First-principles data

crystal, symmetry, system, functional, remark, result
Si-N cleavage reaction in the SiN_x wet etch by aqueous H3PO4 (model cluster Si(NHSiH3)F2-NHSiH3), -, "3 further explicit waters, etchant at 1 mol/L, associative path", ωB97M-V/SMD//B3LYP-D4, this method missed its lab check; ωB97M-V's Si-N barriers are far below those from measured etch rates, "Gibbs free energy of activation ΔG‡ at 25 °C for the greatest climb from the reactants or any previously reached minimum 35.4 kJ mol⁻¹; log10 of the Eyring rate constant per bond (s⁻¹) at 25 °C and 1 M etchant 6.6; common logarithm of the per-bond second-order rate constant k2 in L mol⁻¹ s⁻¹ (Eyring theory, 25 °C, infinite dilution) 6.6"
Ta2N, P-31m, "vacancy-mediated migration of Li, on Ta's site, paired with a vacancy of Ta", r2SCAN, this method missed its lab check, diffusion activation energy at constant vacancy concentration 3.38 eV
"EtOH adsorbed on fluorinated monoclinic HfO2(-111), with 18.3 F per nm²", -, "coverage 0.76 per nm², intact", RPBE-D3//r2SCAN+rVV10, "not checked against measurements; the surface is metastable, as it has a lower form; a bond of the surface opens", "E_slab+ads − E_slab − E_ads,free -0.97 eV"
CaPdIn, Pnma, "r2SCAN structure, axes b < a < c", LAK, -, ballistic conductance per unit area across the (001) plane 0.329 ×10¹⁵ S/m²; ballistic conductance per unit area across the (100) plane 0.373 ×10¹⁵ S/m²; ballistic conductance per unit area across the (010) plane 0.543 ×10¹⁵ S/m²; ballistic conductance per unit area across the (110) plane 0.532 ×10¹⁵ S/m²; ballistic conductance per unit area across the (101) plane 0.366 ×10¹⁵ S/m²; ballistic conductance per unit area across the (011) plane 0.514 ×10¹⁵ S/m²